HfN (space group P63/mmc), (10-10) surface, 10.8 Å film / DFT-HSE06 / E_vac − EF 3.9 eV; vs measured: HfN (Fm-3m): work function 3.7 eV
Mg₂CdHg₂Te₅ (space group C222) / DFT-HSE06 / volume per atom 35 Å³/atom
reidite (zirconium silicate) (space group I4₁/a), ruthenium dopant on a zirconium site, 1/4 substitution / DFT-r2SCAN (remark: doubtful) / highest spin magnetic moment among all atomic sites 1.350 Bohr magnetons
Y2Zr2O7 (space group C2/m), F substituting for O (4-fold site), 1 in 21 / DFT-r2SCAN / total spin magnetic moment of the cell 1 Bohr magnetons / highest spin magnetic moment among all atomic sites 0.182 Bohr magnetons
LiAl₃Cu₁₂ (space group Im3̄m) / SevenNet-l3i5 (machine-learned potential) / K0 128 GPa
U₂N₂Te (101) (space group I4/mmm), slab thickness = 3.7 Å / MACE-MPA-0 (machine-learned potential) / E_surf 1.0 J/m^2
calcium titanate (101̄1) (space group R3̄), slab thickness = 13.1 Å / rigid-ion Morse (force field) / E_surf 1.4 J/m^2
Hg₄N₂ICl (space group P6₃/mmc) / DFT (LDA) (remark: doubtful) / harmonic mean of the directional hole effective masses 0.800 m₀